DFT results

Within r2SCAN meta-GGA, tetragonal Sc₃TiNi₄ (No. 123) is found to have a titanium electric field gradient (Vzz) of 2.45 ×10²¹ V/m², an EFG asymmetry parameter η at the Ti site of 0.00, an unsigned quadrupole coupling constant (QCC) of Ti of 14.6 MHz and a maximum titanium nuclear quadrupole resonance (NQR) frequency of 3.14 MHz.

Within r2SCAN+U, tetragonal Tl₂CrF₅ (No. 123) is found to have a magnitude of the Cr spin magnetic moment with spin-orbit coupling of 2.39 μB.

orthorhombic Y₆Cu₅Zn (No. 65) was studied in r2SCAN meta-GGA, where its width of the hyperbolic region equals 0.00 eV and its interband ε2 averaged over 800–2500 nm equals 32.

Within r2SCAN+U, trigonal RbTlNpF₆ (No. 163) is found to have a magnetization of 0.18 T.

monoclinic Rb₃K₄AgCl₈ (No. 12) was studied in r2SCAN+rVV10, where its n(Cl 3p) per atom summed over filled states equals 5.8 and its centroid of the occupied Cl 3p PDOS (E_VBM = 0) equals -1.53 eV.

hexagonal Pd₆Zn₂Si (No. 189) was studied in r2SCAN meta-GGA, where its n(Pd 4d) per atom summed over filled states equals 9.4, its palladium 4d band centre (filled states only, Fermi level at zero) equals -2.97 eV, its n(Zn 3d) per atom summed over filled states equals 10, its zinc 3d band centre (filled states only, Fermi level at zero) equals -7.10 eV, its n(Si 3p) per atom summed over filled states equals 2.6 and its silicon 3p band centre (filled states only, Fermi level at zero) equals -4.89 eV.

orthorhombic LaIr₂Sn₄ (No. 62) was studied in r2SCAN meta-GGA, where its density of states at the Fermi level equals 0.25 per eV per atom.

Sc9Sn3N2 (P-3m1) was studied in r2SCAN meta-GGA, where its bare plasma frequency ωpl equals 2.27 eV, its r.m.s. Fermi speed equals 2.44 ×10⁵ m/s, its product of resistivity and mean free path equals 25.3 ×10⁻¹⁶ Ω m², its minimum plasma frequency equals 2.12 eV, its maximum Drude plasma frequency equals 2.35 eV and its ρ0λ along the best axis equals 23.5 ×10⁻¹⁶ Ω m².